[HSE06] Rb₂CdTiS₄ (space group #59): theoretical band gap = 2.81 eV
[HSE06] La₃IrSi₂ (space group #62): theoretical band gap = 0.00 eV
[HSE06] Sr2SnSe3 (space group P-3m1): theoretical band gap = 1.92 eV
[HSE06] LiGaAs2O7 (space group C2): theoretical band gap = 5.03 eV
[HSE06] BaInAs (space group #62): theoretical band gap = 0.00 eV
[GW (G₀W₀@r2SCAN)] Zn₃BeO₄ (space group #31): theoretical band gap = 4.14 eV
[HSE06] Ba3ScIrO6 (space group R-3c): theoretical band gap = 3.55 eV
[r²SCAN] TaMnCo₄ (space group #216): theoretical band gap = 0.00 eV
[HSE06] MgCdS₂ (space group #31): theoretical band gap = 2.76 eV
[r2SCAN+rVV10] Ba2CdS2I2 (space group I4/mmm): theoretical band gap = 0.51 eV
[HSE06] V₂P₄S₁₃ (space group #2): theoretical band gap = 2.38 eV
[r²SCAN] Cs₄NaPu₃O₁₂ (space group #229): theoretical band gap = 0.62 eV
[HSE06] C₁₄H₄O₆ (space group #14): theoretical band gap = 2.48 eV
[HSE06] TlCuPaS3 (space group Cmcm): theoretical band gap = 2.24 eV
[HSE06] strontium lanthanum gallate (space group #107): theoretical band gap = 4.78 eV
[HSE06] Bi4Ta3O14 (space group C2/c): theoretical band gap = 0.00 eV
[HSE06] TiNbO₄(OH) (space group #62): theoretical band gap = 4.64 eV
[HSE06] Ni2S (space group Cmc21): theoretical band gap = 0.00 eV
[HSE06] rhombohedral gadolinium oxide fluoride: theoretical band gap = 6.38 eV
[r²SCAN] dicesium sodium ferricyanide (space group #14): theoretical band gap = 0.91 eV
[HSE06] SrPb2O2Te (space group P21/m): theoretical band gap = 1.89 eV
[r2SCAN+rVV10] Sr₆P₂NSe (space group #14): theoretical band gap = 0.00 eV
[HSE06] Cs₄PtP₂ (space group #166): theoretical band gap = 0.99 eV
[r2SCAN+U] Mn₂Si₄O₁₁ (space group #2): theoretical band gap = 2.26 eV
[HSE06] K₃H₂Cl (space group #164): theoretical band gap = 4.85 eV
[HSE06] Rb₂NpO₃ (space group #36): theoretical band gap = 2.62 eV
[HSE06] C₁₃H₈Br₂INO (space group #2): theoretical band gap = 2.79 eV
[HSE06] C₂₄H₂₈Ni₂ (space group #2): theoretical band gap = 2.23 eV
[HSE06] FeRh₂ (space group #65): theoretical band gap = 0.00 eV
[HSE06] ScFe₂CP (space group #63): theoretical band gap = 0.00 eV
[HSE06] Cs₃RhBr₆ (space group #12): theoretical band gap = 3.17 eV
[HSE06] KInCl₃ (space group #147): theoretical band gap = 3.95 eV